[r2SCAN] Ni8GeSi7 (space group Pm), +3% biaxial strain in the (100) plane, other dimensions held: density of states within about 0.4 eV of the Fermi energy = 0.306 states/eV per atom, E_strained − E_unstrained = 23.55 meV atom⁻¹, average in-plane stress (σxx + σyy)/2 (tensile > 0) = 9.375 GPa